DFT results

HCl on an amorphous InGaZnO4 film surface with [OH] = 6.9 nm⁻², molecular adsorbate, areal density 0.86 nm⁻² | r2SCAN+rVV10 (remark: not checked against measurements; one small patch, and a learned potential made the glass; the surface is metastable, as it has a lower form; at best metastable, as a reacted form is lower in r2SCAN+rVV10) | ΔE_ads (negative means binding) -0.28 eV